Calculations on Cl-precovered Rh(111) (6.0 Cl per nm²) with adsorbed OOH (cell cross-section 1.01 nm^2) with optB88-vdW//rev-vdW-DF2 (remark: the same calculation in rev-vdW-DF2 missed its lab check on clean surfaces; an adsorbed state may be short-lived; a bond is so stretched that an adsorbate may be little more than its pieces; includes a transfer of charge that depends on the cell, and is probably overstated) yield a change in E_ads with respect to the pristine surface (positive = less strongly bound) of 0.36 eV.
With rev-vdW-DF2, we obtain for Ru(Me-amd)2(CO)2 adsorbed on Ru(0001) precovered with 4.4 C2H5 per nm² (1.59 nm² cell, Me-amd: N,N'-dimethylacetamidinate) (remark: this method missed its lab check on clean surfaces; the layer rearranges into a higher form than its reference, and a lower one may exist; the search may have missed a lower arrangement of the layer; it binds differently on the clean surface) a change in E_ads with respect to the pristine surface (positive = less strongly bound) of 2.79 eV.
Calculations on C6H6-precovered Mo(110) (1.7 C6H6 per nm²) with adsorbed HCOO (cell cross-section 1.75 nm^2) with rev-vdW-DF2 (remark: this method missed its lab check on clean surfaces; the clean surface's cell may differ in width) yield a change in E_ads with respect to the pristine surface (positive = less strongly bound) of -0.04 eV.